Calculated properties

We ran r²SCAN on a Ga atom (bonded to 4 O; 2.29 Å from the defect) at an O vacancy (charge +2; the missing O was bonded to 2 In and 1 Ga; nearest metals In at 2.2 Å, Ga at 2.3 Å, In at 2.4 Å, In at 3.3 Å and Ga at 3.6 Å) in a-InGaZnO4 (low density, 5.53 g/cc) (remark: such values missed their lab check; a learned potential made the glass) and found that its ⁷¹Ga QCC (C_Q) is 23.9 MHz and its η_Q is 0.83.